Within our DFT code (PBEsol), SiO2: α-quartz with 1 C, 1 Na and 1 O added, in charge state +1, structure b5cb3b is found to have an energy from the start of 0.49 eV.
AlN: AlN with 2 C and 1 H added, structure 04adbf was studied in our DFT code (PBEsol), where its energy from the start equals 0.71 eV.
Within VASP (PBE), Au on Pd(100) at +2% strain, at 320 K and 0.001 ML/s is found to have a terrace barrier of 0.644 eV, a log10 of the islands per cm² of 12.39, a seed left bare at 1 ML of 1.14 % and an atoms swapped into the seed of 0.9 %.
Within r2SCAN+rVV10, LaNi (Cmcm) is found to have a volume of 22.3 Å³ per atom.
A (110) slab of IrLaSi2 (Cmcm) was studied in r2SCAN, where its surface energy equals 1.43 J/m².
The (103) surface of ThCu2Si2 (I4/mmm) was studied in r2SCAN, where its surface energy equals 1.29 J/m².
Within PET-MAD, by classical dynamics at 300 K, YZrSi2 (P21/m) (temperature: 1200) is found to have a linear thermal expansion at 300 K in dynamics under a universal potential of 10.7 10⁻⁶/K.
Within HSE06, (111)-oriented germanium with a mixed monolayer (⅓ SH, ⅔ H) under an applied strain of −1.5% is found to have an ionisation potential of 4.80 eV and an electron affinity of 4.11 eV.
Within PET-MAD, on a structure that it relaxed and DFT didn't, the (110) surface of Nb5Sb4 (I4/m) is found to have an adsorption energy of H by a learned potential, which relaxed the structure of -0.03 eV.
Within r2SCAN, Co2ILu2 (P-6m2) (face: (0 0 1)) is found to have a share of the equilibrium shape on its main form of face of 62 %, an elongation of the equilibrium shape of 1 and a share of the equilibrium shape on {0001} of 62 %.
Ca4CdO5 (I4/m) was studied in a fit to the RPA's screening (on r2SCAN's bands), where its inverse range of the screening equals 1.44 Å⁻¹.
Within r2SCAN, ordered Na1.5Li0.5MoO4 (C2/c) is found to have an electron self-trapping energy of 0.96 eV, a depth of the self-trapped electron's level of 2.17 eV and a depth of the level of an electron self-trapped on Mo of 2.17 eV.